TiTcGa (space group P-3m1) / DFT-r2SCAN / shear elastic modulus 53 GPa / E-modulus 145 GPa
Y4ScN5 (yttrium scandium nitride) (space group I4/m, No. 87) / DFT-r2SCAN / shear elastic modulus 132 GPa / E-modulus 317 GPa
Zr9O2N4 (space group P-3c1, No. 165) / DFT-PBEsol / shear elastic modulus 121 GPa / E-modulus 304 GPa
Mo3Ni3N (molybdenum nickel nitride) (space group Fd-3m, No. 227) / r2SCAN+rVV10 / shear elastic modulus 131 GPa / E-modulus 343 GPa
Hg7Cd8WSe8S8 (space group P1) / r2SCAN+rVV10 / shear elastic modulus 11 GPa / E-modulus 32 GPa
V3Si2O8 (space group Pc) / r2SCAN+U / shear elastic modulus 99 GPa / E-modulus 252 GPa
ScRuAl intermetallic (space group P-6m2, No. 187) / DFT-r2SCAN / shear elastic modulus 27 GPa / E-modulus 76 GPa
Sr3Ga2N4 (strontium gallium nitride) (space group C2/c, No. 15) / DFT-r2SCAN / shear elastic modulus 55 GPa / E-modulus 139 GPa
Cd4HgSe4S (space group Imm2, No. 44) / r2SCAN+rVV10 / shear elastic modulus 14 GPa / E-modulus 39 GPa
Ti2MoHg (space group P4/mmm) / DFT-r2SCAN / shear elastic modulus 48 GPa / E-modulus 130 GPa
Cs2CaTe2 (cesium calcium telluride) (space group Ibam, No. 72) / DFT-r2SCAN / shear elastic modulus 4 GPa / E-modulus 12 GPa
Ca2TiPt7P3 (calcium titanium platinum phosphide) (space group I-4m2, No. 119) / DFT-r2SCAN / shear elastic modulus 55 GPa / E-modulus 149 GPa
Pt5ZnAs (platinum zinc arsenide) (space group P4/mmm, No. 123) / DFT-r2SCAN / shear elastic modulus 73 GPa / E-modulus 196 GPa
AuBr3 (gold bromide) (space group P2_1/c, No. 14) / r2SCAN+rVV10 / shear elastic modulus 6 GPa / E-modulus 16 GPa
Sr2InTaO6 (strontium indium tantalum oxide) (space group P2_1/c, No. 14) / DFT-r2SCAN / shear elastic modulus 80 GPa / E-modulus 206 GPa
Cu6InGe (copper indium germanide) (space group Pmm2, No. 25) / DFT-r2SCAN / shear elastic modulus 46 GPa / E-modulus 123 GPa
Ti7S12 (titanium sulfide) (space group P-1, No. 2) / DFT-r2SCAN / shear elastic modulus 45 GPa / E-modulus 109 GPa
CsCl-type PdSc / DFT-PBEsol / shear elastic modulus 42 GPa / E-modulus 112 GPa
Sc3Te4 (space group R-3m) / r2SCAN+rVV10 / shear elastic modulus 22 GPa / E-modulus 55 GPa
InZr3C2 MAX phase / DFT-r2SCAN / shear elastic modulus 104 GPa / E-modulus 253 GPa
W2O2(PO4)(P2O7) (space group P21/c) / r2SCAN+U / shear elastic modulus 21 GPa / E-modulus 55 GPa
Cs4BaCl6 (cesium barium chloride) (space group R-3c, No. 167) / r2SCAN+rVV10 / shear elastic modulus 8 GPa / E-modulus 19 GPa
GdNiBi intermetallic (space group F-43m, No. 216) / DFT-PBEsol / shear elastic modulus 52 GPa / E-modulus 131 GPa
Ba3Sc(CO3)F7 (space group Cmcm) / r2SCAN+rVV10 / shear elastic modulus 24 GPa / E-modulus 65 GPa